Calculated properties

Within DFT (r2SCAN), the polar Pca2₁ phase of Hf$_{0.5}$Zr$_{0.5}$O$_2$ with 6.25 cat.% Ce (film orientation (111), biaxial strain +1%, one Hf$_{15}$Zr$_{15}$Ce$_2$O$_{64}$ SQS, switching path: uniform, polar ↔ spacer layer swap) (remark: the same calculation in r2SCAN+rVV10 missed its lab check; another path to the same state is lower; real films switch at far lower fields) is found to have a homogeneous-switching coercive field from the path's steepest slope, forward of 11.4 MV/cm and an intrinsic coercive field from the maximum slope of the switching path, backward of 11.3 MV/cm.
Within DFT (LDA), polar orthorhombic Hf$_{0.5}$Zr$_{0.5}$O$_2$ (space group Pca2_1) with 6.25% of the cations replaced by Nb and 3.12% of the anions replaced by N (no applied stress, Hf$_{15}$Zr$_{15}$Nb$_2$O$_{62}$N$_2$ quasirandom supercell (one configuration), homogeneous reversal via polar-spacer layer interchange) (remark: the same calculation in r2SCAN+rVV10 missed its lab check; another path to the same state is lower; real films switch at far lower fields) is found to have a homogeneous-switching coercive field from the path's steepest slope, forward of 19.3 MV/cm and an intrinsic coercive field from the maximum slope of the switching path, backward of 19.0 MV/cm.
polar orthorhombic (Pca21) ZrO$_2$ with Y on 6.25% of the cation sites and compensating vacancies on 1.56% of the O sites (film orientation (001), biaxial strain 0%, one Zr$_{30}$Y$_2$O$_{63}$ SQS, switching path: uniform, polar ↔ spacer layer swap) was studied in DFT (r2SCAN) (remark: the same calculation in r2SCAN+rVV10 missed its lab check; real films switch at far lower fields), where its homogeneous-switching coercive field from the path's steepest slope, forward equals 7.3 MV/cm and its intrinsic coercive field from the maximum slope of the switching path, backward equals 5.0 MV/cm.
the polar Pca2₁ phase of HfO$_2$ with 6.25 cat.% La and 6.25 cat.% Nb (no applied stress, Hf$_{28}$La$_2$Nb$_2$O$_{64}$ quasirandom supercell (one configuration), homogeneous reversal via polar-spacer layer interchange) was studied in DFT (LDA) (remark: the same calculation in r2SCAN+rVV10 missed its lab check; another path to the same state is lower; real films switch at far lower fields), where its homogeneous-switching coercive field from the path's steepest slope, forward equals 15.3 MV/cm and its intrinsic coercive field from the maximum slope of the switching path, backward equals 16.8 MV/cm.
Within DFT (PBEsol), polar orthorhombic (Pca21) ZrO2 with Si on 6.25% of the cation sites ((111) film at 0% biaxial strain, one quasi-random Zr30Si2O64 cell, uniform polarization reversal with the polar and spacer layers swapping roles) (remark: the same calculation in r2SCAN+rVV10 missed its lab check; real films switch at far lower fields) is found to have a homogeneous-switching coercive field from the path's steepest slope, forward of 12.4 MV/cm and an intrinsic coercive field from the maximum slope of the switching path, backward of 9.9 MV/cm.
polar orthorhombic (Pca21) Hf$_{0.5}$Zr$_{0.5}$O$_2$ with Mg on 3.12% of the cation sites and compensating vacancies on 1.56% of the O sites (film orientation (111), biaxial strain -3%, one Zr$_{16}$Hf$_{15}$MgO$_{63}$ SQS, switching path: uniform, polar ↔ spacer layer swap) was studied in DFT (r2SCAN) (remark: the same calculation in r2SCAN+rVV10 missed its lab check; real films switch at far lower fields), where its homogeneous-switching coercive field from the path's steepest slope, forward equals 10.5 MV/cm and its intrinsic coercive field from the maximum slope of the switching path, backward equals 6.1 MV/cm.
Within r2SCAN+rVV10, polar orthorhombic (Pca21) HfO$_2$ with Mg on 3.12% of the cation sites and compensating vacancies on 1.56% of the O sites ((111) epitaxial film, biaxial strain of -2%, alloy modelled by one Hf$_{31}$MgO$_{63}$ SQS, spatially uniform switching by oxygen transit through the metal planes, via Pbcm) (remark: this method missed its lab check; real films switch at far lower fields) is found to have a homogeneous-switching coercive field from the path's steepest slope, forward of 16.5 MV/cm and an intrinsic coercive field from the maximum slope of the switching path, backward of 17.1 MV/cm.
Within DFT (r2SCAN), the polar Pca2₁ phase of Hf$_{0.5}$Zr$_{0.5}$O$_2$ with 6.25 cat.% Ca and 6.25 cat.% W (no applied stress, Hf$_{14}$Zr$_{14}$Ca$_2$W$_2$O$_{64}$ quasirandom supercell (one configuration), homogeneous reversal via polar-spacer layer interchange) (remark: the same calculation in r2SCAN+rVV10 missed its lab check; real films switch at far lower fields) is found to have a homogeneous-switching coercive field from the path's steepest slope, forward of 7.1 MV/cm and an intrinsic coercive field from the maximum slope of the switching path, backward of 9.5 MV/cm.
polar orthorhombic (Pca21) Hf$_{0.5}$Zr$_{0.5}$O$_2$ with Sb on 6.25% of the cation sites and compensating vacancies on 1.56% of the O sites (stress-free, one Hf$_{15}$Zr$_{15}$Sb$_2$O$_{63}$ SQS, homogeneous ferroelectric reversal, oxygen shifting across the cation planes via the Pbcm phase) was studied in DFT (PBEsol) (remark: the same calculation in r2SCAN+rVV10 missed its lab check; real films switch at far lower fields), where its homogeneous-switching coercive field from the path's steepest slope, forward equals 15.3 MV/cm and its intrinsic coercive field from the maximum slope of the switching path, backward equals 16.4 MV/cm.
Within r2SCAN+rVV10, the polar Pca2₁ phase of Hf$_{0.5}$Zr$_{0.5}$O$_2$ with 12.5 cat.% Gd and 12.5 cat.% Nb (stress-free, one Hf$_{12}$Zr$_{12}$Gd$_4$Nb$_4$O$_{64}$ SQS, homogeneous ferroelectric reversal, oxygen shifting across the cation planes via the Pbcm phase) (remark: this method missed its lab check; real films switch at far lower fields) is found to have a homogeneous-switching coercive field from the path's steepest slope, forward of 13.8 MV/cm and an intrinsic coercive field from the maximum slope of the switching path, backward of 14.2 MV/cm.
the polar Pca2₁ phase of Hf$_{0.5}$Zr$_{0.5}$O$_2$ with 6.25 cat.% Sn (stress-free, one Hf$_{15}$Zr$_{15}$Sn$_2$O$_{64}$ SQS, homogeneous ferroelectric reversal, oxygen shifting across the cation planes via the Pbcm phase) was studied in r2SCAN+rVV10 (remark: this method missed its lab check; real films switch at far lower fields), where its homogeneous-switching coercive field from the path's steepest slope, forward equals 15.1 MV/cm and its intrinsic coercive field from the maximum slope of the switching path, backward equals 15.1 MV/cm.
Within DFT (LDA), polar orthorhombic (Pca21) HfO2 with Ce on 6.25% of the cation sites ((111) film at +1% biaxial strain, one quasi-random Hf30Ce2O64 cell, uniform polarization reversal with oxygen crossing the cation planes, through Pbcm) (remark: the same calculation in r2SCAN+rVV10 missed its lab check; real films switch at far lower fields) is found to have a homogeneous-switching coercive field from the path's steepest slope, forward of 18.9 MV/cm and an intrinsic coercive field from the maximum slope of the switching path, backward of 19.3 MV/cm.
wurtzite Al$_{0.75}$Sc$_{0.25}$N doped with Ge (6.25% of cation sites), charge-compensated by cation vacancies (2.08% of cation sites) (unstressed, one Al$_{32}$Sc$_{12}$Ge$_3$N$_{48}$ SQS, uniform polarity inversion across the flat-layer hexagonal state) was studied in DFT (r2SCAN) (remark: the same calculation in r2SCAN+rVV10 missed its lab check; real films switch at far lower fields), where its homogeneous-switching coercive field from the path's steepest slope, forward equals 20.4 MV/cm and its intrinsic coercive field from the maximum slope of the switching path, backward equals 20.5 MV/cm.
polar orthorhombic ZrO$_2$ (space group Pca2_1) with 12.5% of the cations replaced by Al and 6.25% of the anions replaced by F (σ = 0, Zr$_{28}$Al$_4$O$_{60}$F$_4$ SQS (one configuration), homogeneous P reversal through P4_2/nmc) was studied in DFT (LDA) (remark: the same calculation in r2SCAN+rVV10 missed its lab check; the polar phase is strongly distorted; a more distorted form of the stress-free polar phase is lower; real films switch at far lower fields), where its homogeneous-switching coercive field from the path's steepest slope, forward equals 11.8 MV/cm and its intrinsic coercive field from the maximum slope of the switching path, backward equals 9.0 MV/cm.
polar orthorhombic (Pca21) HfO$_2$ with Ca on 3.12% of the cation sites and compensating vacancies on 1.56% of the O sites (σ = 0, Hf$_{31}$CaO$_{63}$ SQS (one configuration), homogeneous P reversal through P4_2/nmc) was studied in DFT (PBEsol) (remark: the same calculation in r2SCAN+rVV10 missed its lab check; real films switch at far lower fields), where its homogeneous-switching coercive field from the path's steepest slope, forward equals 14.5 MV/cm and its intrinsic coercive field from the maximum slope of the switching path, backward equals 11.8 MV/cm.
Within DFT (r2SCAN), polar orthorhombic (Pca21) ZrO$_2$ with Ba on 6.25% of the cation sites and compensating vacancies on 3.12% of the O sites (stress-free, one Zr$_{30}$Ba$_2$O$_{62}$ SQS, homogeneous ferroelectric reversal, oxygen shifting across the cation planes via the Pbcm phase) (remark: the same calculation in r2SCAN+rVV10 missed its lab check; real films switch at far lower fields) is found to have a homogeneous-switching coercive field from the path's steepest slope, forward of 14.9 MV/cm and an intrinsic coercive field from the maximum slope of the switching path, backward of 14.9 MV/cm.
the polar Pca2₁ phase of HfO$_2$ with 6.25 cat.% Si ((001) film, -2% biaxial strain, Hf$_{30}$Si$_2$O$_{64}$ SQS cell, homogeneous polarization switching via the tetragonal phase) was studied in DFT (PBEsol) (remark: the same calculation in r2SCAN+rVV10 missed its lab check; the tetragonal structure is distorted; real films switch at far lower fields), where its homogeneous-switching coercive field from the path's steepest slope, forward equals 16.4 MV/cm and its intrinsic coercive field from the maximum slope of the switching path, backward equals 14.4 MV/cm.
Within DFT (r2SCAN), vacancy-compensated Zn-doped wurtzite Al$_{0.67}$Sc$_{0.33}$N (Zn on 12.5% of cation sites, vacancies on 4.17% of N sites) (unstressed, one Al$_{26}$Sc$_{16}$Zn$_6$N$_{46}$ SQS, uniform polarity inversion across the flat-layer hexagonal state) (remark: the same calculation in r2SCAN+rVV10 missed its lab check; real films switch at far lower fields) is found to have a homogeneous-switching coercive field from the path's steepest slope, forward of 14.2 MV/cm and an intrinsic coercive field from the maximum slope of the switching path, backward of 7.8 MV/cm.
Within DFT (LDA), Pca2_1 ZrO$_2$:Si with 3.12% Si on the cation sublattice and 3.12% uncompensated O vacancies on the O sublattice (σ = 0, Zr$_{31}$SiO$_{62}$ SQS (one configuration), homogeneous P reversal through P4_2/nmc) (remark: the same calculation in r2SCAN+rVV10 missed its lab check; real films switch at far lower fields) is found to have a homogeneous-switching coercive field from the path's steepest slope, forward of 10.7 MV/cm and an intrinsic coercive field from the maximum slope of the switching path, backward of 10.1 MV/cm.
wurtzite AlN doped with 25% Y on the cation sites, with the dopants aligned in continuous columns along the c axis (σ = 0, Al$_{36}$Y$_{12}$N$_{48}$ cell, uniform +P → layered hexagonal → −P switching) was studied in r2SCAN+rVV10 (remark: this method missed its lab check; real films switch at far lower fields), where its homogeneous-switching coercive field from the path's steepest slope, forward equals 32.5 MV/cm and its intrinsic coercive field from the maximum slope of the switching path, backward equals 32.5 MV/cm.
polar orthorhombic (Pca21) Hf$_{0.5}$Zr$_{0.5}$O$_2$ with Al on 6.25% of the cation sites and compensating vacancies on 1.56% of the O sites (stress-free, one Hf$_{15}$Zr$_{15}$Al$_2$O$_{63}$ SQS, homogeneous ferroelectric reversal, oxygen shifting across the cation planes via the Pbcm phase) was studied in DFT (PBEsol) (remark: the same calculation in r2SCAN+rVV10 missed its lab check; real films switch at far lower fields), where its homogeneous-switching coercive field from the path's steepest slope, forward equals 17.7 MV/cm and its intrinsic coercive field from the maximum slope of the switching path, backward equals 15.2 MV/cm.
Within DFT (PBEsol), polar orthorhombic (Pca21) HfO2 with Mn on 3.12% of the cation sites and compensating vacancies on 1.56% of the O sites (stress-free, one quasi-random Hf31MnO63 cell, uniform polarization reversal through the tetragonal structure) (remark: the same calculation in r2SCAN+rVV10 missed its lab check; real films switch at far lower fields) is found to have a homogeneous-switching coercive field from the path's steepest slope, forward of 17.2 MV/cm and an intrinsic coercive field from the maximum slope of the switching path, backward of 14.8 MV/cm.
Within DFT (PBEsol), polar orthorhombic (Pca21) ZrO2 ((001) film at -3% biaxial strain, uniform polarization reversal with the polar and spacer layers swapping roles) (remark: the same calculation in r2SCAN+rVV10 missed its lab check; real films switch at far lower fields) is found to have a homogeneous-switching coercive field from the path's steepest slope, forward of 12.0 MV/cm and an intrinsic coercive field from the maximum slope of the switching path, backward of 12.1 MV/cm.
Within DFT (LDA), the polar Pca2₁ phase of Hf$_{0.5}$Zr$_{0.5}$O$_2$ with 3.12 cat.% La and 3.12 cat.% Ta (σ = 0, Hf$_{15}$Zr$_{15}$LaTaO$_{64}$ SQS (one configuration), homogeneous P reversal through P4_2/nmc) (remark: the same calculation in r2SCAN+rVV10 missed its lab check; real films switch at far lower fields) is found to have a homogeneous-switching coercive field from the path's steepest slope, forward of 13.1 MV/cm and an intrinsic coercive field from the maximum slope of the switching path, backward of 13.3 MV/cm.